Calculated properties

1. L10 PdZn (P4/mmm): r2SCAN meta-GGA root mean square atomic displacement (Pd, ∥ c, 298 K) 0.094 Å, root-mean-square displacement of palladium perpendicular to the c axis at 298 K 0.076 Å, root mean square atomic displacement (Zn, ∥ c, 298 K) 0.086 Å, root-mean-square displacement of zinc perpendicular to the c axis at 298 K 0.086 Å
2. rhombohedral CdHgSTe (R3m, rhombohedral): r2SCAN with spin–orbit coupling (remark: The undoped crystal's own electrons and holes change the coefficient by 10 μV/K or more up to 10¹⁹ per cm³ at 300 K, up to 10¹⁹ at 600 K and up to 10²⁰ at 900 K, and the second set's often at heavier doping and lower temperature too. Those values, of which some even have their sign reversed, hang on the gap, and on giving electrons and holes the same relaxation time. r2SCAN can close a real gap. HSE06 gives these bands a gap of 0.04 eV) intrinsic Seebeck coefficient at 300 K 16 μV/K, intrinsic Seebeck coefficient at 600 K -5 μV/K, intrinsic Seebeck coefficient at 900 K -20 μV/K
3. Cu6InO8 (Fm-3m): r2SCAN meta-GGA (remark: without LO-TO splitting) maximum zone-center phonon frequency (no LO-TO splitting) 591 1/cm
4. orthorhombic LuMnO3 (Pnma, orthorhombic), calculated at 600 K: r2SCAN+U 3rd-order/2nd-order force ratio in percent for thermal displacements with classical statistics 21, percentage of the inverse lifetime of heat-carrying phonons due to four-phonon collisions 16, percentage contribution of tunneling to thermal conductivity 26